Calculated properties

crystal	system	theory	remark	result
Tl-doped Ge (Fd-3m, 3.12 at.% substitutional Tl, 1.4×10²¹ cm⁻³)	neutral dopants on a regular lattice, r2SCAN cell of the dopant-free crystal, SOC off, L valley used for the CBM	LAK on r2SCAN geometries	the same calculation in HSE06 missed its lab check	rise of the absorption edge 0.636 eV; optical effective mass of the holes 0.326 m_e; unscreened plasma energy 2.41 eV
hexagonal ZnO (P63mc) with Sc substituting for 6.25% of the Zn atoms (2.6×10²¹ cm⁻³)	non-SOC calculation, ordered array of neutral impurities, host at its undoped r2SCAN lattice constants	HSE06 on r2SCAN geometries	this method missed its lab check	rise of the absorption edge (undoped host with as many electrons in rigid bands) 1.999 eV; optical effective mass (undoped host with as many electrons in rigid bands) 0.550 m_e; unscreened plasma energy (undoped host with as many electrons in rigid bands) 2.57 eV
In2O3 (Ia-3) with Sn on 6.25% of the In sites (1.9×10²¹ cm⁻³)	periodic array of neutral dopants, site beside 6 O, at the undoped r2SCAN lattice, site symmetry -3, no spin-orbit coupling	r2SCAN	the same calculation in HSE06 missed its lab check; another form is close in energy, and other methods may prefer it	rise of the absorption edge (undoped host with as many electrons in rigid bands) 1.716 eV; optical effective mass (undoped host with as many electrons in rigid bands) 0.463 m_e; unscreened plasma energy (undoped host with as many electrons in rigid bands) 2.38 eV
GaN (P63mc) with Be on 2.08% of the Ga sites (9.2×10²⁰ cm⁻³)	periodic array of neutral dopants, at the undoped r2SCAN lattice, no spin-orbit coupling	r2SCAN	the same calculation in HSE06 missed its lab check	rise of the absorption edge 0.230 eV; optical effective mass of the holes 1.48 m_e; unscreened plasma energy 0.922 eV
ZnO (P63mc) with Zr on 6.25% of the Zn sites (2.6×10²¹ cm⁻³)	periodic array of neutral dopants, at the undoped r2SCAN lattice, no spin-orbit coupling	TASK on r2SCAN geometries	the same calculation in HSE06 missed its lab check	rise of the absorption edge (undoped host with as many electrons in rigid bands) 2.733 eV; optical effective mass (undoped host with as many electrons in rigid bands) 0.668 m_e; unscreened plasma energy (undoped host with as many electrons in rigid bands) 3.31 eV
germanium (space group Fd-3m) substitutionally doped with gallium to 8.1×10²⁰ atoms/cm³ (1.85 atomic percent)	neutral dopants on a regular lattice, r2SCAN cell of the dopant-free crystal, SOC off, L valley used for the CBM	r2SCAN	the same calculation in HSE06 missed its lab check	rise of the absorption edge (undoped host with as many holes in rigid bands) 0.677 eV; optical effective mass (undoped host with as many holes in rigid bands) 0.293 m_e; unscreened plasma energy (undoped host with as many holes in rigid bands) 1.95 eV
β-Ga2O3 (C2/m) with Hf on 1.67% of the Ga sites (6.3×10²⁰ cm⁻³)	periodic array of neutral dopants, site beside 6 O, at the undoped r2SCAN lattice, no spin-orbit coupling	TASK on r2SCAN geometries	the same calculation in HSE06 missed its lab check	rise of the absorption edge (undoped host with as many electrons in rigid bands) 0.781 eV; optical effective mass (undoped host with as many electrons in rigid bands) 0.406 m_e; unscreened plasma energy (undoped host with as many electrons in rigid bands) 1.47 eV
germanium (space group Fd-3m) substitutionally doped with bismuth to 3.4×10²⁰ atoms/cm³ (0.781 atomic percent)	neutral dopants on a regular lattice, r2SCAN cell of the dopant-free crystal, SOC off, L valley used for the CBM	HSE06 on r2SCAN geometries	this method missed its lab check	rise of the absorption edge (undoped host with as many electrons in rigid bands) 0.358 eV; optical effective mass (undoped host with as many electrons in rigid bands) 0.146 m_e; unscreened plasma energy (undoped host with as many electrons in rigid bands) 1.80 eV
Cl-doped β-Ga$_{2}$O$_{3}$ (C2/m, 1.67% of O sites substituted, 9.5×10²⁰ cm⁻³)	periodic array of neutral dopants, site beside 3 Ga (1 of them tetrahedral), at the undoped r2SCAN lattice, no spin-orbit coupling	HSE06 on r2SCAN geometries	this method missed its lab check	rise of the absorption edge (undoped host with as many electrons in rigid bands) 1.058 eV; optical effective mass (undoped host with as many electrons in rigid bands) 0.413 m_e; unscreened plasma energy (undoped host with as many electrons in rigid bands) 1.78 eV
InGaZnO$_{4}$ (space group R3m) doped with 1.4×10²¹ cm⁻³ W on 11.1% of the Zn sites	host crystal with unmixed Ga and Zn layers at its undoped r2SCAN lattice constants, regularly spaced neutral dopants on sites with mirror symmetry only, without spin-orbit effects	r2SCAN	the same calculation in HSE06 missed its lab check	rise of the absorption edge (undoped host with as many electrons in rigid bands) 1.882 eV; optical effective mass (undoped host with as many electrons in rigid bands) 0.639 m_e; unscreened plasma energy (undoped host with as many electrons in rigid bands) 2.42 eV
GaN (P63mc) with Te on 2.78% of the N sites (1.2×10²¹ cm⁻³)	periodic array of neutral dopants, at the undoped r2SCAN lattice, no spin-orbit coupling	r2SCAN	the same calculation in HSE06 missed its lab check	rise of the absorption edge (undoped host with as many electrons in rigid bands) 1.526 eV; optical effective mass (undoped host with as many electrons in rigid bands) 0.463 m_e; unscreened plasma energy (undoped host with as many electrons in rigid bands) 1.91 eV
InP (F-43m) at a substitutional Sn doping level of 7.3×10²⁰ cm⁻³ (In-site dopant fraction x = 3.7%)	periodically arranged neutral impurities, cell dimensions from r2SCAN+rVV10 for the undoped crystal, no spin-orbit interaction	r2SCAN	the same calculation in HSE06 missed its lab check	rise of the absorption edge (undoped host with as many electrons in rigid bands) 1.036 eV; optical effective mass (undoped host with as many electrons in rigid bands) 0.276 m_e; unscreened plasma energy (undoped host with as many electrons in rigid bands) 1.90 eV